Computed values

RuTaSi (space group P-6m2, #187) | PBEsol+DMFT | calculated band gap 0.00 eV [measured: RuTaSi (oI36, Ima2): band gap = 0 eV (a metal, no gap)]
CrTiLiNaSe<sub>4</sub> (space group P2, #3), m/n superlattice, m = 2, n = 2 | PBEsol+SOC | maximum local spin moment 3.167 Bohr magnetons | largest magnitude of the atomic orbital moment μ<sub>L</sub> 0.023 Bohr magnetons
Pt2Ag5Au5 (space group Pmmm), 1 + 1 superlattice | DFT (PBEsol) | formation energy -0.03 eV per atom
GaZnLiRh (space group P-1, #2), m/n superlattice, m = 2, n = 2 | PET-OMAD-S (machine-learned potential) | G<sub>H</sub> 38.62 GPa | modulus of elasticity (Hill average) 102.7 GPa | Voigt-Reuss-Hill Poisson ratio ν<sub>VRH</sub> 0.330 | longitudinal acoustic velocity (polycrystalline average) 4.500 km s⁻¹ | speed of sound (shear waves, polycrystal) 2.269 km s⁻¹ | elastic-constant Debye temperature T<sub>D</sub> 317.7 K
Co<sub>2</sub>Ru<sub>3</sub>Os<sub>3</sub>Sc<sub>4</sub> (space group R-3m, #166), m/n superlattice, m = 2, n = 2 | DFT (PBEsol) | mean atomic volume 15.3 A^3/atom
NbTaCSe<sub>2</sub>, nanosheet, bilayer, 180° twist, Se on top of C | DFT-LDA | average DOS within approximately ±0.2 eV of the Fermi level 0.230 states/eV per atom
SrNa<sub>2</sub>S<sub>2</sub> (space group P-3m1, #164) | RPA@r²SCAN | formation energy -1.83 eV per atom
VCoGe2 (space group P4/nmm) | hybrid DFT (HSE06) | calculated band gap 0.00 eV
FrKAgAuTe2 (space group P3m1), 1 + 1 superlattice | DFT (r2SCAN) | G<sub>H</sub> 14.54 GPa | modulus of elasticity (Hill average) 37.23 GPa | Voigt-Reuss-Hill Poisson ratio ν<sub>VRH</sub> 0.281 | longitudinal acoustic velocity (polycrystalline average) 2.708 km s⁻¹ | speed of sound (shear waves, polycrystal) 1.495 km s⁻¹ | elastic-constant Debye temperature T<sub>D</sub> 151.7 K
Sn<sub>2</sub>GaPtBa (space group I4mm, #107) | r²SCAN+SOC | calculated band gap 0.00 eV
AgCu6In (space group P-6m2) | TM (remark: doubtful: it includes the strain energy of another functional's geometry) | formation energy 0.03 eV per atom
indium gallium aluminum antimonide (In2GaAlSb4) (space group Cm) | PET-OMAD-S (machine-learned potential) | bulk modulus 45 GPa
TiNbPd4Al2 (space group P-3m1), 2 + 2 superlattice | optB88-vdW | average DOS within approximately ±0.4 eV of the Fermi level 0.670 states/eV per atom
Au<sub>2</sub>YLaO<sub>4</sub> (space group P-6m2, #187), m/n superlattice, m = 2, n = 2 | MACE-MPA-0 (machine-learned potential) | G<sub>H</sub> 27.89 GPa | modulus of elasticity (Hill average) 76.87 GPa | Voigt-Reuss-Hill Poisson ratio ν<sub>VRH</sub> 0.378 | longitudinal acoustic velocity (polycrystalline average) 4.274 km s⁻¹ | speed of sound (shear waves, polycrystal) 1.893 km s⁻¹ | elastic-constant Debye temperature T<sub>D</sub> 241.4 K
CdHgC2N4 (space group R-3m), 1 + 1 superlattice | hybrid DFT (HSE06) | calculated band gap 2.60 eV
CoTi (space group Pm-3m, #221) | EAM (force field) | mean atomic volume 14.2 A^3/atom
BiNiRhSrSb (space group Pma2, #28), m/n superlattice, m = 2, n = 2 | SevenNet-l3i5 (machine-learned potential) | bulk modulus 69 GPa
CoSe, sheet, two layers, turned 180°, Se over Co | hybrid DFT (HSE06) (remark: doubtful) | work function φ 4.62 eV
GaAlCu<sub>2</sub>Sr<sub>2</sub>N<sub>2</sub> (space group P4mm, #99), m/n superlattice, m = 1, n = 1 | DFT (r2SCAN) | ρ 5.156 g cm⁻³ | mean nearest-neighbor separation 2.182 Å | a-axis lattice constant 3.775 Å | cell parameter along the c axis 9.651 Å | ⟨d<sub>NN</sub>⟩ for Ga 1.830 Å | ⟨d<sub>NN</sub>⟩ for Al 1.783 Å
Ca<sub>2</sub>SiGeO<sub>6</sub> (space group Fm-3m, #225), m/n superlattice, m = 1, n = 1 | hybrid DFT (HSE06) | effective mass of electrons 0.32 m_e
BaSrSe4Te2 (space group P21), 2 + 2 superlattice | GLLB-SC | calculated band gap 1.98 eV
FeCrSi<sub>2</sub> (space group Fm-3m, #225) | rSCAN (remark: doubtful: it includes the strain energy of another functional's geometry) | formation energy 0.00 eV per atom
SbRh<sub>3</sub> (space group Pm-3m, #221) | PBEsol+DMFT | long-time d-shell moment in the paramagnet (maximum over sites) 0.065 Bohr magnetons | largest instantaneous d-electron local moment 1.226 Bohr magnetons | quasiparticle mass enhancement 1/Z 1.162
PbS<sub>2</sub> (lead disulfide) (space group Pnnm, #58) | DFT (PBEsol) | mean atomic volume 27.2 A^3/atom